We ran BEEF-vdW on RbCsSbF5 [Amm2] (remark: doubtful) and found that its m_h* (harmonic average over directions) is 8.995 m_0.

When Zn3Hg4CdS8 [P3m1] is calculated with HSE06, the calculated bandgap is 1.08 eV.

When GaAl2In2P4As [Imm2] is calculated with r2SCAN+D3(BJ), the m_h* (harmonic average over directions) is 0.342 m_0 and the ω_max(Γ) of the simulation cell is 444.0 cm-1.

When In2TiLa5N2 [I4/mmm] is calculated with HISS, the calculated bandgap is 0.00 eV.

We ran PET-OMat-S (machine-learned potential) on MoTaAsP [Imm2] and found that its E_form is -0.55 eV/atom.

We ran PBEsol on Ga4Ni2Y [I4/mmm] and found that its V/N is 14.9 Å3/atom.

We ran r2SCAN on ZnCdMgO3 [P3m1] (at a pressure of 5 GPa) and found that its V/N is 12.8 Å3/atom.

We ran HSE06 on LaSbAs [P-6m2] (remark: doubtful) and found that its Fermi-surface average of v_F is 8.340 10⁵ m/s.

We ran optB88-vdW on Ag2RbH2F [I4/mmm] and found that its V/N is 16.9 Å3/atom.

We ran LDA on CdLiPTe4 [I-4] ([110] axis strained uniaxially by -1.6%) and found that its V/N is 30.5 Å3/atom.

We ran PBEsol on GaAlZn2Ag2Te6 [P1] (remark: doubtful: the gap is so narrow that the bands may be inverted) and found that its m_h* (harmonic average over directions) is 0.586 m_0.

We ran PBEsol on RhZr4Ge [I422] and found that its electronic density of states near the Fermi level (within about 0.2 eV) is 0.969 states/eV per atom, its Hill shear modulus is 36.61 GPa, its isotropic Young's modulus in the Voigt–Reuss–Hill (VRH) scheme is 100.7 GPa, its c11 is 197.3 GPa, its c12 is 106.0 GPa and its c13 is 111.9 GPa.

When GaCa3N [Pm-3m] is calculated with HSE06, the E_form is -0.55 eV/atom.

We ran MACE-MPA-0 (machine-learned potential) on NiPtSi [P3m1] and found that its Hill shear modulus is 45.38 GPa, its isotropic Young's modulus in the Voigt–Reuss–Hill (VRH) scheme is 124.8 GPa, its c11 is 266.8 GPa, its c12 is 166.1 GPa, its c13 is 134.7 GPa and its c33 is 166.1 GPa.

When Ti2NbTaC2 [P3m1] (in the unit cell of TaNbMo2C2) is calculated with r2SCAN, the ρλ product along [001] is 8.264 10⁻¹⁶ Ω m².

When Au2ScMg [Fm-3m] is calculated with r2SCAN, the V/N is 18.4 Å3/atom.